Calculated properties

Q: What does PET-OMat-S (machine-learned potential) give for Hf3ZrN2 (Amm2) (at 20 GPa)?
A: The cell volume per atom is 14.3 Å³/atom.